First-principles data

In$_8$Si$_3$GeO$_4$ (C2, #5) was studied in optB88-vdW (remark: doubtful: the average over energy may be far from the value at the Fermi level itself, and can even change the other way), where its N(E) within ~0.4 eV of E$_F$ equals 0.147 states/eV per atom.

Within r2SCAN, a neutral vacant tellurium site in UOTe (uranium oxide telluride) (P4/nmm, #129) (relative to the pure elements, supercell of 24 atoms) (remark: doubtful: it includes the strain energy of another functional's geometry) is found to have a ΔE$_f$ of 1.05 eV.

Within PET-OMat-S (machine-learned potential), a neutral antimony antisite on the arsenic site (site 5 of 6) in Ga$_7$As$_6$Sb (Cm, #8) (relative to the pure elements, supercell of 42 atoms) is found to have a ΔE$_f$ of 0.51 eV.

Within r2SCAN, AgAl (Pmmn) is found to have a unit-cell edge length a of 2.902 Å, a b of 4.718 Å, a c-axis lattice parameter of 4.761 Å, a crystal density of 6.872 g/cc, a mean nearest-neighbor separation of 2.748 Å and a minimum interatomic distance of 2.748 Å.

Sr$_4$Se$_3$Te (I4/mmm, #139) was studied in HSE06, where its cell volume per atom equals 32.6 A^3/atom.

Within PBEsol, P substituting for O (site 3 of 5) in B-type Sc2O3 (C2/m) (1 in 27) is found to have a net spin magnetisation per cell of 1 μ_B and a maximum spin magnetic moment on a single atom of 0.369 μ_B.

Within rev-vdW-DF2, a neutral platinum antisite on the rhodium site (4-fold site) in La$_2$Rh$_3$PtP$_4$ (lanthanum rhodium platinum phosphide) (C222, #21) (relative to the pure elements, supercell of 30 atoms) (remark: doubtful: it includes the strain energy of another functional's geometry) is found to have a ΔE$_f$ of 0.16 eV.

A neutral vacant magnesium site (12-fold site) in intermetallic Mg$_6$ZnIn$_2$ (P$\bar{6}$2m, #189) (27-atom supercell) was studied in r2SCAN+D3(BJ), where its N(E) within ~0.4 eV of E$_F$ equals 0.377 states/eV per atom.

Within r2SCAN, a neutral Cu-on-Sb antisite (5-fold site) in BaPdCuSb2 (P4/nmm) (30-atom cell, from the pure elements) is found to have a ΔE$_f$ of 2.36 eV.

Within r2SCAN, a neutral iron antisite on the indium site in FeIn$_2$O$_4$ (iron indium oxide) (I4$_1$/amd, #141) (28-atom supercell) (remark: doubtful) is found to have a N(E) within ~0.4 eV of E$_F$ of 0.250 states/eV per atom.

Within r2SCAN, the (100) face of stannite Cu$_2$HgGeTe$_4$ (film thickness 12.3 Å) is found to have an electron affinity χ of 4.70 eV.

The (010) face of baddeleyite titanium(IV) oxide (film thickness 9.7 Å) was studied in WC (remark: doubtful: it includes the strain energy of another functional's geometry), where its surface energy σ equals 2.19 J/m2. In experiments on TiO2 (rutile, P42/mnm), the mean surface energy is 2.2 J/m² (calorimetry).

Within r2SCAN, the (100) face of Cu$_2$In$_2$Sb (copper indium antimonide) (C2/m, #12) (film thickness 8.6 Å) (remark: doubtful: it includes the strain energy of another functional's geometry) is found to have a surface energy σ of 0.52 J/m2.

The (100) face of RbLiSe (rubidium lithium selenide) (P4/nmm, #129) (film thickness 20.5 Å) was studied in LDA, where its electron affinity χ equals 2.15 eV.

The (010) face of Ca$_3$Cu$_2$O$_5$ (calcium copper oxide) (Immm, #71) (film thickness 5.7 Å) was studied in r2SCAN, where its ionization energy equals 3.89 eV.

A thin film exposing the (110) face of LiCl (lithium chloride) (about 12 Å thick, with sodium in place of the outermost lithium) was studied in r2SCAN, where its electron affinity χ equals 1.42 eV.

Hafnium replacing zinc in wurtzite zinc monosulfide (P6$_3$mc, #186) (on 1 of 18 sublattice sites) was studied in HSE06, where its calculated widest band gap in the vicinity of the Fermi level equals 3.131 eV, its calculated electronic gap between occupied and empty levels equals 0.079 eV and its maximum spin magnetic moment on a single atom equals 1.104 μ_B. In the lab, undoped ZnS (2H, P63mc) shows a band gap of 3.91 eV (2 K, gap at Gamma).

A (101) film of CrAl4 (about 12 Å thick ({215} on the underlying tetragonal axes), with Au for the outermost Al) was studied in vdW-DF-cx, where its calculated electronic band gap equals 0.00 eV.

The (11$\bar{2}$0) face of intermetallic YRh$_2$PdGa$_4$ (R$\bar{3}$m, #166) (film thickness 6.3 Å) was studied in r2SCAN, where its mean nearest-neighbor separation equals 2.549 Å, its slab thickness between the outermost nuclei equals 4.580 Å and its minimum interatomic distance equals 2.456 Å.

The (10$\bar{1}$1) face of AlB2-type uranium diboride (film thickness 11.0 Å) was studied in HISS (remark: doubtful: it includes the strain energy of another functional's geometry), where its surface energy σ equals 2.66 J/m2.

Indium replacing germanium in Mn$_3$SnGe$_2$ (manganese tin germanide) (P6/mmm, #191) (on 1 of 12 sublattice sites) was studied in PBEsol+DMFT, where its maximum dynamically screened moment of a d shell in the paramagnetic state equals 2.162 μ_B and its largest instantaneous d-shell moment m$_{inst}$ equals 2.747 μ_B.

Within LDA, a sheet of RhSbS3 (P21/m) (1 layer) is found to have an electron affinity χ of 4.89 eV.

The (100) face of intermetallic Fe$_4$Co$_3$ (I4/mmm, #139) (film thickness 7.0 Å) was studied in r2SCAN, where its surface energy σ equals 2.97 J/m2.

A sheet of RhNbSe2Te2 (Pm) (2 layers) was studied in rev-vdW-DF2 (remark: doubtful), where its work function equals 5.15 eV.